the initial complex formed between NbBr₅ and H₂O₂ in the gas phase before protolytic cleavage to Nb(OOH)Br₄ and HBr (spin singlet) was studied in ωB97X-D3(BJ), where its length of the Nb–Br bond that is cleaved in the reaction equals 2.51 Å, its Nb–Br Mayer BO (bond cleaved in the reaction) equals 1.04, its length of the H–O bond that is cleaved in the reaction equals 0.98 Å, its H–O Mayer BO (bond cleaved in the reaction) equals 0.93, its Nb-O bond distance (bond that forms during the reaction) equals 2.38 Å and its Nb–O Mayer BO (bond made in the reaction) equals 0.36.